initially bare Mo(110), after adsorbing 10.7 Br per nm², 0.84 nm² cell
functional: r2SCAN+rVV10
back-bond scission count per cell: 0.0

orthorhombic dinickel silicide (No. 62), C interstitial defect, most stable site, C next to 2 Si and 4 Ni, C taken from CH4 with release of H2
functional: r²SCAN
remark: not checked against measurements
solution energy E_sol excluding zero-point energy: 4.15 eV
zero-point-corrected energy of solution ΔE_sol: 3.60 eV

the gas-phase dissociation BMe(NMe3) → BMe + NMe3
functional: r2SCAN-D4//ωB97X-D3(BJ)
remark: not checked against measurements
D_0: 0.67 eV

S + Pb system (two neutral atoms in free space), lowest electronic state found, the interaction energy over the bare nuclei's repulsion
functional: scalar-relativistic r2SCAN
remark: not checked against measurements
ratio of the interatomic potential to the unscreened nuclear Coulomb repulsion at 0.3 Å: 0.123
ratio of the interatomic potential to the unscreened nuclear Coulomb repulsion at 0.35 Å: 0.0966
ratio of the interatomic potential to the unscreened nuclear Coulomb repulsion at 0.4 Å: 0.0770
ratio of the interatomic potential to the unscreened nuclear Coulomb repulsion at 0.45 Å: 0.0618
ratio of the interatomic potential to the unscreened nuclear Coulomb repulsion at 0.5 Å: 0.0501
ratio of the interatomic potential to the unscreened nuclear Coulomb repulsion at 0.6 Å: 0.0342